Relaxed structures from a DFT study of a Si dangling bond (backed by two C and one O) near the interface of SiO2 on 3C-SiC(001)

They can include metastable forms and reference structures, such as a clean host or a free molecule. Learned potentials proposed many of the starting structures, and made any amorphous part.

A reaction's end (C78H5O73Si115, charge +1), relaxed in r2SCAN:
271
Lattice="11.1075 0 0 0 11.1075 0 -0.1106 0.0159 25.7535" pbc="T T T"
O 9.476 7.99 0.008
O 4.952 9.2 0.016
Si 0.579 4.376 0.502
Si 3.51 5.707 0.48
Si 7.903 4.889 0.551
Si 5.778 7.926 0.596
Si 8.618 9.248 0.592
Si 2.725 1.568 0.66
Si 10.999 0.104 0.814
Si 6.676 1 0.754
Si 9.394 2.438 0.817
Si 5.17 3.36 0.825
Si 10.243 6.851 0.831
Si 1.499 8.864 0.756
Si 4.2 10.295 0.896
C 2.081 5.06 1.562
C 4.613 6.838 1.606
C 6.484 4.296 1.734
C 7.209 8.563 1.665
C 1.277 0.94 1.76
C 8.054 1.679 1.849
C 3.834 2.525 1.822
C 10.652 3.425 1.772
C 8.932 5.934 1.764
C 0.413 7.756 1.81
C 9.718 10.259 1.777
C 5.512 0.044 1.879
C 2.881 9.447 1.867
Si 2.931 3.837 2.796
Si 5.539 5.584 2.761
Si 1.28 6.4 2.777
Si 8.043 7.248 2.795
Si 3.764 8.093 2.812
Si 8.889 0.404 2.899
Si 0.425 2.189 2.861
Si 7.261 3.012 2.896
Si 9.796 4.69 2.874
Si 10.61 8.996 2.888
Si 6.388 9.832 2.855
Si 2.078 10.743 2.918
Si 4.666 1.297 2.951
C 10.222 1.294 3.938
C 4.237 4.719 3.874
C -0.012 5.564 3.915
C 6.777 6.428 3.913
C 2.527 7.235 3.92
C 9.327 8.106 3.927
C 5.077 8.955 3.911
C 3.37 0.45 4.008
C 5.957 2.169 3.986
C 1.683 3.023 3.961
C 8.528 3.856 3.982
C 0.787 9.862 3.968
C 7.638 10.661 3.99
Si 11.057 0.024 5.05
Si 9.375 2.568 5.044
Si 5.082 3.452 5.021
Si 0.825 4.294 5.032
Si 7.647 5.149 5.022
Si 3.388 5.977 5.005
Si 10.215 6.838 5.006
Si 5.931 7.693 5.017
Si 1.663 8.543 5.009
Si 8.495 9.383 5.046
Si 4.23 10.243 5.032
Si 6.796 0.859 5.053
Si 2.522 1.739 5.061
C 1.236 0.875 6.143
C 8.088 1.71 6.13
C 3.809 2.59 6.135
C 10.653 3.432 6.136
C 6.365 4.298 6.115
C 2.107 5.14 6.121
C 8.936 5.993 6.119
C 4.653 6.841 6.114
C 0.384 7.695 6.105
C 7.213 8.535 6.134
C 2.942 9.396 6.118
C 9.783 10.252 6.126
C 5.509 11.105 6.134
Si 8.937 0.424 7.208
Si 4.659 1.291 7.211
Si 0.389 2.149 7.229
Si 7.225 3.002 7.192
Si 2.952 3.863 7.215
Si 9.788 4.712 7.213
Si 5.509 5.568 7.201
Si 1.242 6.421 7.198
Si 8.083 7.266 7.217
Si 3.794 8.119 7.203
Si 10.647 8.976 7.202
Si 6.37 9.824 7.218
Si 2.087 10.687 7.213
C 3.365 0.44 8.313
C 10.212 1.272 8.308
C 5.955 2.146 8.29
C 1.672 3.012 8.322
C 8.503 3.842 8.3
C 4.229 4.719 8.3
C -0.032 5.572 8.309
C 6.79 6.404 8.301
C 2.505 7.282 8.301
C 9.381 8.125 8.31
C 5.076 8.973 8.306
C 0.805 9.829 8.311
C 7.67 10.675 8.303
Si 6.822 0.858 9.364
Si 2.519 1.731 9.404
Si 9.356 2.548 9.379
Si 5.097 3.432 9.365
Si 0.816 4.295 9.399
Si 7.642 5.119 9.378
Si 3.357 6.001 9.372
Si 10.234 6.854 9.406
Si 5.937 7.686 9.377
Si 1.65 8.554 9.405
Si 8.537 9.404 9.399
Si 4.219 10.258 9.387
Si 11.055 11.101 9.407
C 5.537 0.014 10.426
C 8.939 5.971 10.447
C 7.257 8.524 10.444
C 1.209 0.865 10.492
C 8.103 1.683 10.497
C 3.83 2.607 10.473
C 10.631 3.403 10.467
C 6.365 4.253 10.489
C 2.085 5.182 10.5
C 4.625 6.84 10.461
C 2.913 9.408 10.502
C 0.394 7.723 10.556
C 9.807 10.251 10.561
Si 4.704 1.298 11.504
Si 2.972 3.917 11.544
Si 9.761 4.677 11.506
Si 5.484 5.565 11.529
Si 8.104 7.236 11.533
Si 6.395 9.819 11.464
Si 0.371 2.148 11.575
Si 7.235 2.943 11.562
Si 1.234 6.444 11.648
Si 3.777 8.113 11.561
Si 2.068 10.719 11.576
Si 8.942 0.421 11.65
Si 10.655 8.984 11.704
C 3.412 0.476 12.543
C 5.111 8.991 12.511
C 1.71 3.01 12.573
C 8.484 3.841 12.635
C 11.002 5.504 12.626
C 6.782 6.406 12.554
C 7.637 10.605 12.635
C 5.988 2.087 12.695
C 4.215 4.764 12.711
C 10.191 1.336 12.847
C 2.506 7.288 12.839
C 9.37 8.028 12.751
C 0.814 9.925 12.833
Si 4.259 10.274 13.526
Si 2.692 1.806 13.61
Si 0.853 4.267 13.583
Si 7.494 5.079 13.635
Si 5.999 7.752 13.556
Si 6.638 0.613 13.728
Si 5.096 3.425 13.674
Si 9.369 2.748 13.818
Si 9.972 6.552 13.795
Si 8.378 9.268 13.759
Si 3.625 6.158 13.912
Si 1.867 8.769 13.876
Si 0.21 0.261 13.966
O 3.866 2.62 14.448
O 3.184 9.534 14.449
O 5.344 11.025 14.436
O 1.547 1.082 14.494
O 10.784 3.474 14.54
O 6.3 4.264 14.45
O 8.655 5.83 14.48
O 4.899 7.024 14.453
O 7.112 8.495 14.477
H 1.718 4.812 14.583
H 9.23 9.774 14.822
O 7.557 0.646 15.055
O 10.9 6.547 15.117
O 8.611 2.805 15.268
O 1.139 8.615 15.308
O 3.154 5.78 15.426
O 10.656 0.106 15.464
H 11.001 3.103 15.462
Si 7.88 1.69 16.223
Si 0.425 7.521 16.225
Si 10.55 0.798 16.928
O 0.176 2.293 16.852
Si 2.636 5.643 16.943
O 6.546 2.072 17.02
O 2.039 4.136 16.968
H 5.827 9.571 16.978
O 10.395 8.207 17.095
O 8.988 1.1 17.221
O 1.433 6.703 17.178
Si 1.138 3.166 17.875
O 5.881 9.564 17.936
O 5.664 4.272 17.951
O 3.698 5.908 18.12
O 0.002 11.023 18.142
O 6.112 6.908 18.193
Si 6.033 2.766 18.402
O 8.225 8.398 18.399
Si 9.734 7.914 18.541
O 2.08 2.072 18.582
Si 5.215 5.657 18.651
Si 6.646 8.356 18.69
O 0.242 4.094 18.838
O 9.784 6.317 18.84
O 4.731 2.023 19.066
O 7.318 2.8 19.38
O 10.55 8.86 19.595
Si 10.609 10.493 19.609
Si 3.238 2.177 19.717
Si 10.474 5.142 19.72
O 9.097 10.996 19.845
O 5.419 5.485 20.241
O 3.092 3.662 20.312
O 6.437 8.56 20.283
O 9.365 4.205 20.429
O 0.429 0.058 20.74
Si 8.12 3.207 20.731
O 0.303 5.978 20.736
O 6.659 0.021 20.862
O 2.82 1.175 20.914
O 2.009 8.254 20.873
O 4.296 9.745 21.112
Si 8.245 0.275 21.159
Si 5.899 9.734 21.266
O 2.825 5.91 21.408
Si 1.486 6.807 21.44
O 8.562 1.835 21.468
O 7.112 3.982 21.699
Si 5.873 4.995 21.717
Si 1.576 0.547 21.776
Si 3.138 4.381 21.759
Si 3.005 9.127 21.855
O 4.615 4.226 22.376
O 8.708 10.391 22.378
O 2.159 10.344 22.499
O 6.298 6.245 22.604
O 2.055 3.839 22.799
O 6.323 9.49 22.818
O 0.992 1.545 22.93
O 1.108 7.024 23.012
O 3.464 8.15 23.064
O 8.199 7.806 23.316
Si 7.865 9.397 23.357
Si 1.446 2.809 23.865
Si 7.113 6.734 23.889
Si 2.378 7.357 23.969
O 2.954 6.063 24.702
O 0.381 3.57 24.822
O 7.724 5.587 24.828
O 6.059 7.355 24.92
O 8.098 9.877 24.884
O 2.484 2.407 25.028
O 2.018 8.237 25.223
H 7.054 0.232 25.414
O 3.338 0.287 25.747
O 10.064 1.267 25.738
O 5.777 2.221 25.715
O 8.518 3.561 25.705
O 4.355 4.512 25.716
O 10.896 5.769 25.693
O 0.536 10.067 25.748

A reaction's end (C78H5O73Si115, charge +1), relaxed in r2SCAN:
271
Lattice="11.1075 0 0 0 11.1075 0 -0.1106 0.0159 25.7535" pbc="T T T"
O 9.47 7.991 0.009
O 4.946 9.199 0.015
Si 0.573 4.377 0.496
Si 7.895 4.888 0.545
Si 3.505 5.71 0.476
Si 5.773 7.925 0.59
Si 8.612 9.248 0.594
Si 2.717 1.566 0.66
Si 10.992 0.103 0.812
Si 6.668 1 0.751
Si 9.388 2.437 0.813
Si 5.161 3.359 0.823
Si 10.236 6.852 0.83
Si 1.493 8.865 0.76
Si 4.193 10.294 0.895
C 2.075 5.062 1.558
C 4.608 6.838 1.603
C 6.476 4.296 1.731
C 7.202 8.563 1.664
C 1.269 0.939 1.76
C 8.047 1.679 1.846
C 3.827 2.524 1.821
C 10.646 3.425 1.767
C 8.924 5.934 1.761
C 0.406 7.757 1.81
C 9.711 10.26 1.777
C 5.505 0.044 1.877
C 2.875 9.449 1.869
Si 2.923 3.838 2.792
Si 5.532 5.584 2.758
Si 1.274 6.4 2.774
Si 8.035 7.247 2.792
Si 3.759 8.093 2.81
Si 8.882 0.404 2.897
Si 4.659 1.297 2.949
Si 0.417 2.19 2.858
Si 7.253 3.012 2.892
Si 9.788 4.69 2.869
Si 10.602 8.997 2.887
Si 6.381 9.832 2.852
Si 2.07 10.744 2.919
C 10.214 1.295 3.936
C 4.229 4.719 3.871
C 11.087 5.564 3.911
C 6.77 6.427 3.91
C 2.52 7.235 3.918
C 9.319 8.106 3.925
C 5.07 8.955 3.909
C 3.362 0.451 4.007
C 5.95 2.17 3.984
C 1.675 3.024 3.957
C 8.521 3.856 3.979
C 0.779 9.862 3.968
C 7.63 10.661 3.988
Si 11.049 0.026 5.047
Si 9.367 2.568 5.042
Si 5.075 3.453 5.018
Si 0.816 4.294 5.029
Si 7.64 5.148 5.018
Si 3.38 5.978 5.002
Si 10.208 6.838 5.002
Si 5.924 7.693 5.013
Si 1.656 8.543 5.006
Si 8.487 9.384 5.043
Si 4.223 10.244 5.029
Si 6.789 0.86 5.05
Si 2.514 1.741 5.058
C 1.228 0.877 6.14
C 8.08 1.711 6.128
C 3.801 2.592 6.132
C 10.644 3.432 6.134
C 6.358 4.298 6.113
C 2.097 5.141 6.118
C 8.928 5.992 6.116
C 4.646 6.841 6.111
C 0.376 7.696 6.103
C 7.206 8.536 6.131
C 2.934 9.397 6.115
C 9.774 10.253 6.124
C 5.502 11.106 6.131
Si 8.927 0.425 7.206
Si 4.651 1.292 7.207
Si 0.38 2.15 7.227
Si 7.217 3.002 7.191
Si 2.942 3.864 7.21
Si 9.779 4.712 7.21
Si 5.502 5.569 7.198
Si 1.233 6.422 7.194
Si 8.076 7.266 7.213
Si 3.787 8.121 7.199
Si 10.637 8.977 7.199
Si 6.362 9.825 7.213
Si 2.079 10.689 7.208
C 3.358 0.443 8.309
C 10.202 1.274 8.308
C 5.946 2.145 8.287
C 1.663 3.013 8.32
C 8.496 3.843 8.299
C 4.22 4.719 8.294
C 11.065 5.573 8.308
C 6.786 6.405 8.299
C 2.496 7.284 8.296
C 9.372 8.125 8.306
C 5.069 8.975 8.302
C 0.797 9.833 8.307
C 7.661 10.674 8.301
Si 6.813 0.857 9.363
Si 2.512 1.732 9.4
Si 9.342 2.547 9.381
Si 5.087 3.432 9.358
Si 0.805 4.295 9.396
Si 7.635 5.119 9.377
Si 3.35 6.003 9.362
Si 10.226 6.857 9.402
Si 5.932 7.689 9.372
Si 1.641 8.559 9.398
Si 8.528 9.403 9.396
Si 4.212 10.262 9.381
Si 11.043 11.1 9.405
C 5.528 0.013 10.427
C 7.248 8.524 10.444
C 1.202 0.869 10.49
C 8.09 1.68 10.496
C 3.82 2.607 10.472
C 10.621 3.405 10.473
C 6.353 4.253 10.478
C 2.076 5.184 10.491
C 8.934 5.977 10.453
C 4.619 6.843 10.45
C 0.385 7.728 10.549
C 2.906 9.414 10.492
C 9.794 10.246 10.555
Si 4.698 1.298 11.505
Si 2.965 3.923 11.532
Si 9.739 4.676 11.511
Si 5.481 5.568 11.514
Si 8.093 7.24 11.541
Si 3.773 8.122 11.543
Si 6.385 9.816 11.468
Si 0.342 2.13 11.574
Si 7.221 2.945 11.559
Si 1.237 6.454 11.63
Si 2.057 10.719 11.572
Si 8.93 0.412 11.65
Si 10.644 8.985 11.703
C 3.4 0.476 12.537
C 5.097 8.986 12.515
C 1.714 3.02 12.582
C 8.456 3.843 12.622
C 11.024 5.536 12.632
C 6.764 6.409 12.558
C 7.624 10.599 12.639
C 5.981 2.085 12.702
C 4.208 4.765 12.688
C 10.166 1.316 12.832
C 2.503 7.301 12.809
C 9.363 8.027 12.761
C 0.803 9.929 12.824
Si 0.669 4.149 13.512
Si 4.241 10.273 13.523
Si 2.684 1.795 13.614
Si 7.482 5.075 13.632
Si 5.978 7.746 13.569
Si 6.63 0.601 13.746
Si 5.088 3.428 13.668
Si 9.347 2.746 13.828
Si 3.621 6.17 13.847
Si 9.963 6.552 13.814
Si 8.364 9.264 13.771
Si 1.852 8.774 13.858
Si 0.189 0.268 13.971
O 3.846 2.636 14.443
O 10.68 3.464 14.44
O 6.271 4.285 14.448
O 3.167 9.53 14.445
O 5.316 11.03 14.433
O 1.54 1.075 14.488
O 8.64 5.833 14.478
O 4.867 7.011 14.473
O 7.093 8.49 14.485
H 1.746 4.702 14.743
H 9.219 9.758 14.836
O 7.527 0.56 15.091
H 1.288 4.179 15.126
O 10.906 6.509 15.133
O 8.494 2.766 15.222
O 3.002 5.708 15.293
O 1.112 8.597 15.28
O 10.654 0.085 15.466
Si 7.869 1.641 16.225
Si 0.431 7.509 16.225
Si 10.559 0.774 16.942
O 2.023 4.124 16.937
Si 2.642 5.624 16.898
O 6.54 2.017 17.043
O 0.201 2.213 16.968
H 5.938 9.615 16.96
O 10.418 8.181 17.12
O 8.99 1.073 17.215
O 1.479 6.713 17.158
Si 1.153 3.128 17.887
O 5.921 9.568 17.919
O 5.743 4.257 17.953
O 3.769 5.876 17.998
O -0.016 10.931 18.126
O 6.142 6.912 18.177
Si 6.087 2.748 18.42
O 8.252 8.383 18.415
O 2.175 2.094 18.578
Si 5.265 5.645 18.617
Si 9.757 7.891 18.569
Si 6.671 8.359 18.685
O 0.32 4.103 18.866
O 9.806 6.292 18.857
O 4.794 2.047 19.136
O 7.394 2.783 19.368
O 10.559 8.83 19.637
Si 10.623 10.466 19.615
Si 3.286 2.201 19.745
Si 10.52 5.127 19.735
O 9.118 10.988 19.866
O 5.413 5.497 20.217
O 3.109 3.689 20.327
O 6.434 8.563 20.273
O 9.428 4.178 20.453
O 0.46 0.059 20.72
Si 8.163 3.202 20.733
O 0.333 5.986 20.748
O 6.678 0.021 20.867
O 2.843 1.201 20.936
O 2.03 8.267 20.878
O 4.307 9.763 21.116
Si 8.263 0.274 21.172
Si 5.91 9.738 21.262
O 2.849 5.931 21.44
O 8.574 1.833 21.495
Si 1.506 6.824 21.451
O 7.137 4.007 21.658
Si 5.89 5.008 21.691
Si 1.588 0.561 21.771
Si 3.16 4.398 21.776
Si 3.018 9.146 21.862
O 4.645 4.236 22.372
O 8.722 10.39 22.393
O 2.168 10.361 22.504
O 6.309 6.259 22.583
O 2.081 3.85 22.816
O 6.333 9.484 22.814
O 0.988 1.56 22.917
O 1.117 7.051 23.018
O 3.476 8.175 23.077
O 8.208 7.804 23.324
Si 7.871 9.395 23.36
Si 1.446 2.815 23.861
Si 7.111 6.736 23.881
Si 2.389 7.374 23.973
O 2.964 6.073 24.696
O 0.377 3.576 24.815
O 7.711 5.582 24.821
O 6.056 7.358 24.913
O 8.091 9.877 24.889
O 2.473 2.404 25.03
O 2.026 8.237 25.236
H 7.045 0.233 25.409
O 3.33 0.285 25.747
O 10.059 1.267 25.735
O 5.769 2.221 25.713
O 8.512 3.561 25.701
O 4.345 4.51 25.714
O 10.889 5.771 25.691
O 0.53 10.065 25.747

A reaction's end (C78H5O73Si115, charge +1), relaxed in HSE06:
271
Lattice="11.1075 0 0 0 11.1075 0 -0.1106 0.0159 25.7535" pbc="T T T"
O 3.435 0.264 0.022
O 10.163 1.254 0.01
O 9.46 7.992 0.038
O 4.935 9.193 0.043
O 0.628 10.058 0.022
Si 0.57 4.378 0.509
Si 3.504 5.711 0.508
Si 7.889 4.884 0.57
Si 5.771 7.927 0.617
Si 8.604 9.248 0.617
Si 2.711 1.557 0.689
Si 10.982 0.107 0.841
Si 6.661 0.999 0.775
Si 9.38 2.438 0.837
Si 5.153 3.355 0.846
Si 1.476 8.866 0.773
Si 10.227 6.85 0.852
Si 4.187 10.289 0.921
C 2.066 5.063 1.575
C 4.606 6.837 1.625
C 6.469 4.296 1.748
C 7.195 8.565 1.687
C 1.263 0.938 1.781
C 3.818 2.522 1.841
C 10.642 3.427 1.781
C 8.914 5.933 1.78
C 0.396 7.757 1.828
C 9.7 10.261 1.797
C 5.498 0.043 1.897
C 8.038 1.681 1.866
C 2.863 9.441 1.882
Si 2.914 3.838 2.806
Si 5.526 5.583 2.774
Si 1.265 6.399 2.787
Si 8.027 7.248 2.808
Si 3.751 8.091 2.824
Si 8.873 0.406 2.914
Si 0.41 2.191 2.873
Si 7.245 3.014 2.908
Si 9.782 4.69 2.882
Si 10.593 8.997 2.901
Si 6.374 9.832 2.87
Si 2.061 10.741 2.932
Si 4.651 1.296 2.966
C 10.206 1.297 3.944
C 4.221 4.72 3.88
C 11.079 5.565 3.92
C 6.761 6.428 3.922
C 2.511 7.234 3.927
C 9.309 8.107 3.935
C 5.06 8.955 3.918
C 3.352 0.449 4.016
C 5.942 2.171 3.995
C 1.667 3.026 3.968
C 8.513 3.857 3.989
C 0.77 9.862 3.977
C 7.621 10.663 4.001
Si 9.358 2.57 5.048
Si 5.065 3.454 5.025
Si 0.807 4.296 5.036
Si 7.631 5.15 5.025
Si 3.371 5.977 5.008
Si 10.199 6.839 5.008
Si 5.914 7.694 5.021
Si 1.647 8.543 5.011
Si 4.213 10.243 5.036
Si 11.04 0.027 5.053
Si 6.78 0.862 5.058
Si 2.504 1.741 5.064
Si 8.478 9.385 5.05
C 1.218 0.879 6.141
C 8.071 1.714 6.129
C 3.792 2.592 6.133
C 10.635 3.435 6.135
C 6.349 4.299 6.114
C 2.088 5.142 6.12
C 8.919 5.994 6.118
C 4.635 6.842 6.113
C 0.365 7.697 6.104
C 7.195 8.537 6.133
C 2.923 9.398 6.116
C 9.765 10.256 6.125
C 5.492 11.107 6.133
Si 8.918 0.429 7.205
Si 4.64 1.293 7.206
Si 0.37 2.153 7.225
Si 7.208 3.005 7.189
Si 2.931 3.864 7.21
Si 9.77 4.714 7.208
Si 5.491 5.569 7.195
Si 1.223 6.423 7.192
Si 8.066 7.269 7.211
Si 3.776 8.122 7.196
Si 10.628 8.98 7.196
Si 6.352 9.828 7.211
Si 2.069 10.691 7.205
C 3.346 0.444 8.302
C 10.192 1.28 8.303
C 5.937 2.147 8.28
C 1.651 3.015 8.313
C 8.487 3.845 8.293
C 4.21 4.719 8.289
C 11.055 5.575 8.3
C 6.774 6.407 8.29
C 2.485 7.286 8.288
C 9.36 8.131 8.3
C 5.058 8.977 8.293
C 0.785 9.838 8.299
C 7.65 10.679 8.294
Si 6.804 0.862 9.354
Si 2.498 1.733 9.392
Si 9.337 2.555 9.377
Si 5.076 3.43 9.351
Si 0.793 4.296 9.389
Si 7.622 5.121 9.364
Si 3.336 6.002 9.351
Si 10.215 6.86 9.388
Si 5.919 7.69 9.357
Si 1.631 8.563 9.383
Si 8.517 9.413 9.386
Si 4.2 10.263 9.37
Si 11.034 11.108 9.395
C 5.514 0.019 10.407
C 8.918 5.982 10.428
C 4.612 6.841 10.428
C 7.231 8.535 10.429
C 1.186 0.873 10.475
C 8.084 1.683 10.484
C 3.807 2.607 10.456
C 10.613 3.414 10.468
C 6.346 4.25 10.467
C 2.062 5.184 10.475
C 0.374 7.735 10.528
C 2.896 9.412 10.477
C 9.779 10.258 10.544
Si 6.364 9.83 11.448
Si 4.679 1.297 11.488
Si 7.216 2.942 11.546
Si 2.944 3.916 11.521
Si 9.732 4.691 11.497
Si 5.463 5.562 11.491
Si 8.07 7.242 11.5
Si 3.767 8.111 11.519
Si 2.047 10.725 11.546
Si 8.925 0.431 11.647
Si 0.348 2.147 11.576
Si 1.222 6.454 11.605
Si 10.638 8.998 11.668
C 3.382 0.475 12.521
C 6.755 6.41 12.52
C 5.076 8.998 12.49
C 1.688 3.025 12.553
C 8.459 3.84 12.607
C 10.996 5.563 12.607
C 7.602 10.615 12.617
C 5.964 2.082 12.675
C 4.201 4.759 12.663
C 9.341 8.057 12.732
C 10.173 1.328 12.836
C 2.514 7.273 12.768
C 0.794 9.924 12.79
Si 5.97 7.755 13.52
Si 4.201 10.266 13.517
Si 2.661 1.819 13.582
Si 5.069 3.421 13.636
Si 0.777 4.251 13.579
Si 7.451 5.058 13.578
Si 6.594 0.611 13.72
Si 9.9 6.564 13.696
Si 8.334 9.293 13.739
Si 9.41 2.79 13.829
Si 1.845 8.728 13.756
Si 3.621 6.132 13.858
Si 0.2 0.264 13.953
O 3.845 2.623 14.411
O 10.716 3.542 14.44
O 6.261 4.274 14.411
O 8.609 5.84 14.427
O 4.865 7.031 14.41
O 7.085 8.489 14.446
O 3.101 9.512 14.43
O 5.295 11.012 14.415
O 1.542 1.069 14.463
H 1.664 4.901 14.504
H 9.19 9.789 14.806
O 7.496 0.617 15.054
O 0.987 8.314 15.061
O 8.551 2.791 15.228
O 10.639 6.411 15.334
O 3.211 5.687 15.371
O 10.707 0.015 15.462
H 10.03 5.802 15.784
Si 7.893 1.663 16.198
Si 0.477 7.467 16.284
Si 10.578 0.735 16.924
O 2.093 4.058 16.936
Si 2.723 5.533 16.889
H 5.974 9.575 16.926
O 0.231 2.16 16.965
O 6.592 2.051 17.05
O 1.528 6.628 17.114
O 9.006 1.035 17.16
O 10.542 8.208 17.196
Si 1.194 3.088 17.857
O 5.998 9.571 17.883
O 5.793 4.274 17.985
O 3.771 5.834 18.064
O -0.033 10.903 18.136
O 6.134 6.925 18.191
Si 6.12 2.757 18.43
O 8.293 8.322 18.388
O 2.188 2.063 18.599
Si 5.278 5.648 18.649
Si 9.804 7.892 18.616
Si 6.708 8.358 18.674
O 0.335 4.08 18.808
O 9.884 6.284 18.843
O 4.816 2.051 19.121
O 7.412 2.778 19.397
Si 10.623 10.484 19.64
Si 3.313 2.184 19.747
Si 10.578 5.094 19.72
O 10.55 8.845 19.696
O 9.123 11.004 19.9
O 5.451 5.513 20.245
O 6.493 8.599 20.256
O 3.137 3.66 20.353
O 9.475 4.159 20.434
O 0.475 0.085 20.719
Si 8.197 3.209 20.745
O 0.4 5.94 20.729
O 6.687 0.035 20.905
O 2.882 1.176 20.935
O 2.066 8.227 20.88
O 4.333 9.724 21.123
Si 8.27 0.286 21.21
Si 5.935 9.737 21.269
O 8.585 1.845 21.525
O 2.902 5.902 21.468
Si 1.556 6.783 21.458
O 7.207 4.055 21.665
Si 5.93 5.016 21.711
Si 1.616 0.563 21.767
Si 3.211 4.368 21.797
Si 3.034 9.126 21.865
O 4.703 4.203 22.371
O 8.727 10.398 22.424
O 2.176 10.345 22.479
O 6.315 6.262 22.62
O 2.14 3.835 22.85
O 6.352 9.467 22.815
O 1.027 1.564 22.915
O 1.137 7.011 23.013
O 3.468 8.175 23.098
O 8.22 7.803 23.35
Si 7.881 9.392 23.383
Si 1.467 2.812 23.879
Si 7.121 6.74 23.913
Si 2.382 7.371 23.989
O 2.979 6.098 24.735
O 0.398 3.588 24.82
O 7.705 5.578 24.848
O 6.077 7.373 24.944
O 8.082 9.877 24.911
O 2.465 2.386 25.06
O 1.962 8.24 25.226
H 7.044 0.228 25.438
O 5.761 2.218 25.738
O 8.504 3.559 25.726
O 4.332 4.505 25.743
O 10.877 5.768 25.715
